DFT results

compound & system & method & remark & result \\
\hline
amorphous SiO2 with 4.1 OH per nm² & reaction Mo(CO)6 → Mo(CO)5* + CO at a full inhibitor layer of butyl(dimethylamino)dimethylsilane (bound by SiMe2(nBu)(NMe2) + H* → SiC6H15* + C2H7N; 2.1 per nm²), 1.45 nm² cell & r²SCAN+rVV10 & not checked against measurements; one patch of a glass that a learned potential made; the slab has a lower form & ETS relative to the separated reactants 1.22 eV; activation energy Ea referenced to the adsorbed state 1.68 eV; transition-state destabilization by the inhibitor (positive if raised), inhibited minus uninhibited surface at their respective best sites 0.84 eV; energy change of reaction from isolated reactants to adsorbed products 0.89 eV; reaction energy including product desorption, relative to the separated reactants 0.90 eV \\
amorphous Si3N4 with 4.3 NH2 and 4.3 NH per nm² & reaction [C2H3O2]* + Ru(EtCp)(dmpd) → dmpd* + [C2H3O2]Ru(EtCp) (Ru(EtCp)(dmpd) = (2,4-dimethylpentadienyl)(ethylcyclopentadienyl)ruthenium) at a full inhibitor layer of acetic acid (bound by AcOH + NH2* → C2H3O2* + NH3; 4.3 per nm²), less one molecule per cell,, 1.16 nm² cell & ωB97M-V//r²SCAN+rVV10 & not checked against measurements; from a constrained structure, not a true saddle; its edge-sharing tetrahedra may be unusually reactive; one patch of a glass that a learned potential made; the slab has a lower form & ETS relative to the separated reactants 3.81 eV; activation energy Ea referenced to the adsorbed state 4.97 eV \\